DFT results

An O atom (bonded to 1 In, 1 Ga and 1 Zn; to 1 In, 2 Ga and 1 Zn without the defect; 1.59 Å from the defect) at an O vacancy (charge +2; the missing O was bonded to 1 In, 2 Ga and 1 Zn; nearest metals In at 2.1 Å, Zn at 2.3 Å, Ga at 2.4 Å, Ga at 2.4 Å and In at 2.8 Å) in a-InGaZnO (In:Ga:Zn = 1:3:2) was studied in r²SCAN (remark: not checked against measurements; a learned potential made the glass; without the cell's charged background, about 0.2 eV higher per unit of positive charge; with the core hole its sign may differ), where its initial-state O 1s binding-energy shift (relative to its element's mean in the defect-free film) equals 0.26 eV and its initial-state O 1s binding-energy shift (relative to the same atom without the defect) equals 0.58 eV.
the reaction of H2O2 with HfF3–OHf(OH)3 (model compound for HfO2) in water that cleaves the Hf–O linkage but not the reagent's O–O bond (3 additional explicit waters, etchant concentration 1 mol/L, via initial coordination of the entering group to the metal) was studied in ωB97M-V/SMD//B3LYP-D4 (remark: this method missed its lab check; includes the metal's uptake of water; the metal may hold too few waters; forms with a further bridge, which can be much lower, were left out), where its electronic energy of the reactant complex relative to the separated reactants equals -180.1 kJ/mol, its electronic energy of the first transition state relative to the separated reactants (Hf-O forms) equals -154.4 kJ/mol, its electronic energy of the first intermediate relative to the separated reactants (with the bond whole and a new group other than water on the metal) equals -194.5 kJ/mol, its electronic energy of the second transition state relative to the separated reactants (H transfer) equals -188.8 kJ/mol, its electronic energy of the second intermediate relative to the separated reactants (with the bond whole and a new group other than water on the metal) equals -215.6 kJ/mol and its electronic energy of the third transition state relative to the separated reactants (H transfer) equals -207.9 kJ/mol.